First-principles data

With DFT-PBEsol, we obtain for PdPtGeSi [Pmn21] (on the lattice of PtNiGeSi) a mean distance to the nearest neighbour of 2.404 Å and a mean distance from the Pd site to its 10 nearest neighbours of 2.612 Å.
Calculations on Nb3TaO8 [Cmmm] (+2% biaxial strain in the (001) plane, other dimensions held) with DFT-PBEsol yield a mean distance to the nearest neighbour of 2.050 Å, a shortest distance from O to its first shell of neighbours of 2.040 Å and a longest distance from O to its first shell of neighbours of 2.104 Å.
Calculations on SnNbCa2O6 [Pmm2] (on the lattice of Ca2TiSnO6) with DFT-PBEsol yield a mean distance to the nearest neighbour of 2.054 Å and a mean distance from the Nb site to its 5 nearest neighbours of 1.956 Å.
Calculations on MnS [R-3m] (on the lattice of MnSe) with DFT-PBE yield a mean distance to the nearest neighbour of 2.700 Å and a mean distance from the S site to its 6 nearest neighbours of 2.700 Å.
Calculations on NbC [P63/mmc] (on the lattice of NbN) with DFT-PBEsol yield a mean distance to the nearest neighbour of 2.193 Å and a mean distance from the C site to its 6 nearest neighbours of 2.193 Å.
With DFT-PBE, we obtain for a sheet of Ga2TeSe (-1% uniaxial strain along a shortest lattice vector) a mean distance to the nearest neighbour of 2.533 Å, a height between the outermost atoms of 4.925 Å, a shortest distance from Se to its first shell of neighbours of 2.540 Å, a longest distance from Se to its first shell of neighbours of 2.551 Å and a transverse strain in the plane of 0.204 %.
Calculations on a two-dimensional (2D) nanosheet of AlCl3 (-1% biaxial strain in its plane) with DFT-r2SCAN yield a mean distance to the nearest neighbour of 2.316 Å, a height between the outermost atoms of 2.659 Å, a shortest distance from Cl to its first shell of neighbours of 2.316 Å and a longest distance from Cl to its first shell of neighbours of 2.316 Å.
Calculations on Ni3CoB2 [C2] (-3.6% biaxial strain in the (100) plane, other dimensions held) with DFT-PBE yield a mean distance to the nearest neighbour of 2.049 Å, a shortest distance from B to its first shell of neighbours of 2.033 Å and a longest distance from B to its first shell of neighbours of 2.118 Å.
Calculations on MoSSe [P3m1] (+1.5% biaxial strain in the (0001) plane, other dimensions held) with PBE+D3(BJ) yield a mean distance to the nearest neighbour of 2.465 Å, a shortest distance from S to its first shell of neighbours of 2.416 Å and a longest distance from S to its first shell of neighbours of 2.427 Å.
Calculations on HgCdO2 [P3m1] (on the lattice of MgHgO2) with DFT-PBEsol yield a mean distance to the nearest neighbour of 2.061 Å and a mean distance from the Cd site to its 4 nearest neighbours of 2.077 Å.
Calculations on Zr2V2WRe [C2/m] (+1.5% shear strain between [010] and [100]) with DFT-PBEsol yield a mean distance to the nearest neighbour of 2.741 Å, a shortest distance from V to its first shell of neighbours of 2.581 Å and a longest distance from V to its first shell of neighbours of 2.629 Å.
Calculations on PdPtSi [P63/mmc] (on the lattice of PtNiSi) with DFT-PBE yield a mean distance to the nearest neighbour of 2.438 Å and a mean distance from the Pd site to its 3 nearest neighbours of 2.309 Å.